Computed values

LiBeAs (space group P4/nmm), neutral vacant As site (Va_As), 48-site supercell, all Δμ = 0 relative to the elemental phases by DFT (PBE) => formation energy E_f 3.34 eV
In2GaAs3 (space group I-4m2), neutral vacant In site (Va_In), 30-site supercell, all Δμ = 0 relative to the elemental phases by DFT (PBEsol) => formation energy E_f 3.08 eV
tetragonal BiOBr, neutral vacant Br site (Va_Br), 24-site supercell, all Δμ = 0 relative to the elemental phases by rSCAN (remark: doubtful: it includes the strain energy of another functional's geometry) => formation energy E_f 3.19 eV
InTe (space group R3m), neutral vacant In site (Va_In) (site 1 of 2), +1.2% biaxial (0001) strain, 28-atom supercell, In-rich conditions by DFT (LDA) (remark: doubtful: it includes the strain energy of another functional's geometry) => formation energy E_f 1.78 eV
CdZn2S3 (space group I-4m2), neutral S vacancy (next to 4 Zn), 30-atom cell, from the pure elements by DFT (PBEsol) => formation energy E_f 3.81 eV
WMo3S8 (space group Pmm2), neutral vacant S site (Va_S) (site 2 of 4), 24-site supercell, all Δμ = 0 relative to the elemental phases by DFT (LDA) (remark: doubtful: it includes the strain energy of another functional's geometry) => formation energy E_f 3.79 eV
Ti3Ir3GeSi2 (space group P3), neutral Si vacancy (next to 6 Ir and 3 Ti), 27-atom cell, from the pure elements by DFT (PBEsol) => formation energy E_f 2.33 eV
Cs2SiAs2 (space group Ibam), neutral interstitial Li atom (Li_i), 30-site supercell, all Δμ = 0 relative to the elemental phases by DFT (LDA) (remark: doubtful: it includes the strain energy of another functional's geometry) => formation energy E_f 0.64 eV
W2SSe3 (space group P3m1), neutral vacant Se site (Va_Se) (site 1 of 3), 24-site supercell, all Δμ = 0 relative to the elemental phases by rVV10 => formation energy E_f 2.73 eV
GeO2 (space group P43212), neutral vacant Ge site (Va_Ge), supercell size: 24 atoms, chemical potential limit: O-rich by DFT (PBE) => formation energy E_f 6.46 eV
K2TaNbO6 (space group Amm2), neutral vacant O site (Va_O) (site 4 of 5), 30-site supercell, all Δμ = 0 relative to the elemental phases by MACE-MPA-0+D3(BJ) (machine-learned potential) => formation energy E_f 5.06 eV
Ru2Al3 (space group I4/mmm), neutral Al on the Ru site (Al_Ru), supercell size: 25 atoms, chemical potential limit: Al-rich by optB88-vdW (remark: doubtful: it includes the strain energy of another functional's geometry) => formation energy E_f 0.10 eV
HgZnS2 (space group P3m1), neutral Hg on the Zn site (Hg_Zn) (site 2 of 3), 36-site supercell, all Δμ = 0 relative to the elemental phases by PET-OMat-S (machine-learned potential) => formation energy E_f 1.27 eV
In3P2As (space group P3m1), neutral vacant In site (Va_In) (next to 4 P), 24-site supercell, all Δμ = 0 relative to the elemental phases by DFT (PBE) (remark: doubtful: it includes the strain energy of another functional's geometry) => formation energy E_f 3.44 eV
Zn2STe (space group P3m1), neutral vacant Zn site (Va_Zn) (next to 3 S and 1 Te), 36-site supercell, all Δμ = 0 relative to the elemental phases by PET-OMat-S (machine-learned potential) => formation energy E_f 1.76 eV
Ge7Si3 (space group Cm), neutral vacant Si site (Va_Si) (site 3 of 3), supercell size: 30 atoms, chemical potential limit: Ge-rich by DFT (PBEsol) => formation energy E_f 2.48 eV
W3MoSe4Te4 (space group P3m1), neutral Se vacancy (site 4 of 4), 36-atom cell, from the pure elements by optB88-vdW (remark: doubtful: it includes the strain energy of another functional's geometry) => formation energy E_f 3.40 eV
CrSi2 (space group P6422), neutral vacant Cr site (Va_Cr), supercell size: 27 atoms, chemical potential limit: Cr-rich by SevenNet-l3i5+D3(BJ) (machine-learned potential) => formation energy E_f 2.31 eV
InGaSeTe, neutral Se on the Te site (Se_Te) in a sheet, 36-site supercell, all Δμ = 0 relative to the elemental phases by DFT (PBEsol) => formation energy E_f -0.66 eV
CdBr2, neutral vacant Br site (Va_Br) in a sheet, supercell size: 36 atoms, chemical potential limit: Br-rich by PET-OMat-S (machine-learned potential) => formation energy E_f 2.18 eV
BiSb5Te9 (space group P1), neutral Bi on the Sb site (Bi_Sb) (site 4 of 5), 30-site supercell, all Δμ = 0 relative to the elemental phases by r2SCAN+rVV10 (remark: doubtful: it includes the strain energy of another functional's geometry) => formation energy E_f -0.33 eV
GeSi9 (space group Cm), neutral Si vacancy (site 8 of 9), 30-atom cell, Ge-rich by AM05 (remark: doubtful: it includes the strain energy of another functional's geometry) => formation energy E_f 3.66 eV
Cs2PtI6 (space group Fm-3m), neutral interstitial Pt (Pt_i), 36-site supercell, all Δμ = 0 relative to the elemental phases by DFT (PBEsol) (remark: doubtful) => formation energy E_f 0.46 eV
CuPt-ordered Ga2PAs, neutral vacant As site (Va_As), 28-site supercell, all Δμ = 0 relative to the elemental phases by PET-OMat-S (machine-learned potential) => formation energy E_f 2.73 eV